Calculated properties

Formula  Case  Method  Result
Pca2₁ HfO2 with 3.12% Al on cation sites and 1.56% H on anion sites  stress-free, one quasi-random Hf31AlO63H cell  r²SCAN+rVV10  ⟨Z*⟩ of Al 3.41 e; ⟨Z*⟩ of Hf 5.18 e; ⟨Z*⟩ of O -2.59 e; ⟨Z*⟩ of H -0.88 e
Pca2₁ ZrO2 with 3.12% Al on cation sites and 1.56% Cl on anion sites  stress-free, one quasi-random Zr31AlO63Cl cell  r²SCAN+rVV10  ⟨Z*⟩ of Al 3.33 e; ⟨Z*⟩ of Zr 5.36 e; ⟨Z*⟩ of O -2.67 e; ⟨Z*⟩ of Cl -1.14 e